DFT results

Compound	Symmetry	System	Method	Remark	Result
SiO₂(101) (α-cristobalite, single SiOH: 4.9 nm⁻²)	-	O atom (in C6H20HfN3O3Zr; bonded to Hf and Zr) of the adsorbed product of the step Hf-O-H* + Zr(NMe2)4 → Hf-O-Zr(NMe2)3* + HNMe2 (earlier: HfCl4 binds at O-H and loses Cl as HCl, then H2O replaces the grafted group's Cl with OH, releasing HCl (three times)), θ = 0.61 nm⁻²	r2SCAN on r2SCAN+rVV10 geometries	the product may have lower forms	ground-state QTAIM charge of O -1.24 e; Bader charge on core-ionised O, counting the hole's positive charge -0.74 e; screening electrons gained by the adsorbate with the core hole (Bader count, which overstates charge transfer) 0.15
Hf1 O4 Si1	I4₁/amd	Ge(Hf), charge 0, atom: O with 1 Si at 1.66 Å, 1 Ge at 1.92 Å and 1 Hf at 2.35 Å, 1.9 Å from the defect	DFT (r2SCAN)	-	O Bader charge q (ground state) -1.45 e; O Bader charge variation ΔQ with respect to the perfect lattice 0.04 e
(0001)-oriented α-Al₂O₃ with its surface hydroxylated to 15.3 bridging OH per nm²	-	O atom (in a molecule with no bond to the surface; bonded to C; accepting 2 H bonds from O) of intact adsorbed acetylacetone (enol), θ = 0.73 nm⁻²	r2SCAN on r2SCAN+rVV10 geometries	less sure, as electrons probably drifted into a level that the hole pulls down	Bader charge on core-ionised O, counting the hole's positive charge -0.72 e; screening electrons gained by the adsorbate with the core hole (Bader count, which overstates charge transfer) 0.14
Hf	P63/mmc	O trapped at a vacancy, O next to 5 Hf	DFT (r2SCAN)	-	partial charge on oxygen from Bader analysis -1.43 e; O Bader volume 11.3 Å3